{"compound": "SrAg6Zn2", "space_group": "P4/mmm", "method": "DFT-r2SCAN", "states at the Fermi level per eV per atom of its element (Sr 4d)": 0.72, "states at the Fermi level per eV per atom of its element (Ag 4d)": 0.036, "states at the Fermi level per eV per atom of its element (Zn 3d)": 0.006}
{"compound": "CaLa2Rh4Sb3", "space_group": "P-4m2", "method": "DFT-r2SCAN", "field gradient Vzz (Ca) [×10²¹ V/m²]": 3.48, "field gradient's asymmetry (Ca)": 0.00, "quadrupole coupling size (Ca) [MHz]": 3.43, "highest NQR line (Ca) [MHz]": 0.736, "field gradient Vzz (La) [×10²¹ V/m²]": 6.01, "field gradient's asymmetry (La)": 0.60}